formula & system & theory & remark & result \\
\hline
a 6-atom In cluster on monolayer 1T-PtSe2 & lowest flat-lying form & r2SCAN+rVV10 & - & minimum In–In distance within the cluster 2.91 Å; minimum distance to surface Se atoms 2.84 Å; net atomic charge summed over the cluster, Bader method 1.50 e; Hirshfeld-partitioned net spin moment on the supported cluster 0.2 μB; adhesion energy from a single-point free-cluster reference at the supported geometry (positive if bound) 3.81 eV \\
a 4-atom In cluster on TiN(111), with a full layer of F in the places of the next N & lowest heaped or upright form & r2SCAN+rVV10 & an idealized termination & minimum In–In distance within the cluster 2.75 Å; minimum distance to surface F atoms 2.61 Å; net atomic charge summed over the cluster, Bader method 0.53 e; Hirshfeld-partitioned net spin moment on the supported cluster 0.5 μB; adhesion energy from a single-point free-cluster reference at the supported geometry (positive if bound) 0.73 eV \\